DFT results

[r²SCAN] Zn8S5Se3 (P3m1): calculated largest gap near EF = 2.022 eV, calculated E_gap (HOMO-LUMO) = 2.022 eV